| Compound | Symmetry | Functional | Bulk modulus [GPa] |
|---|---|---|---|
| Hf3Rh2Cu | P4/mmm | DFT-HSE06 | 165 |
| monoclinic Pb3SSe3Sn | Cm, monoclinic | DFT-PBEsol | 55 |
| orthorhombic Au3Ca2Ga | Pmm2, orthorhombic | PET-OMAD-S (machine-learned potential) | 62 |
| monoclinic KLi2RbTe4Zr | P2, monoclinic | DFT-PBEsol | 14 |
| monoclinic AsBrSe | P2_1/m, monoclinic | DFT (LDA) | 29 |
| tetragonal CdInLa2 | P4/mmm, tetragonal | PET-MAD-S 1.6 (machine-learned potential) | 45 |
| tetragonal Hf3In8Ta | I4/mmm, tetragonal | DFT-PBEsol | 87 |
| monoclinic GeSeSnTe | Cm, monoclinic | DFT-PBEsol | 33 |